DFT results

* ottemannite Sn₂S₃: LDA calculated band gap 0.4 eV [expt.: band gap = 1.09 eV]
* Sn₂In₂Ag [Fmm2]: optB88-vdW calculated band gap 0.0 eV
* La₂SSe₂ [P6̄m2]: HSE06@PBE calculated band gap 2.0 eV
* K2BiAsSnS6 [P3], +3% biaxial strain in the (0001) plane, other dimensions held: HSE06@PBE calculated band gap 1.6 eV
* Ge₄SSe₂Te [Pm], [001] axis strained uniaxially by +4.5%: HSE06 calculated band gap 0.9 eV
* AlScLi₂O₄ [P3̄m1]: HSE06 calculated band gap 5.0 eV
* ZrTe2 [P-3m1], +1.5% biaxial strain in the (0001) plane: optB88-vdW calculated band gap 0.0 eV
* GeSi₅ [P3̄m1]: HSE06 calculated band gap 0.9 eV
* cuprite (Cu₂O), [110] axis strained uniaxially by +1.5%: PBE calculated band gap 0.3 eV [expt.: unstrained Cu2O (Pn-3m): band gap = 2.17 eV (300 K, direct)]
* CoPdGeSi [Pmn2₁]: r²SCAN calculated band gap 0.0 eV
* cubic BN: GW (G0W0@PBE) calculated band gap 6.1 eV [expt.: band gap = 6.4 eV (cubic)]
* NbO₂ [I4₁/amd], biaxial ε∥ = -0.5%, (110) plane: PBEsol calculated band gap 0.0 eV [expt.: unstrained NbO2 (I41/a): band gap = 0.88 eV]
* ordered Sn₀.₅Si₀.₅O₂ [C2], (100) biaxial strain, ε∥ = +3%, ε⊥ = 0: PBE calculated band gap 2.3 eV
* Cd₂BVO₆ [R3], using the Mg₂BVO₆ cell parameters: HSE03 calculated band gap 3.4 eV
* Cd₄GeS₃Te₂ [I4mm], using the Cd₄SnS₃Te₂ cell parameters: LDA calculated band gap 0.0 eV
* Zn₂Cd₂S₃Se [P3m1]: HSE06@PBE calculated band gap 2.3 eV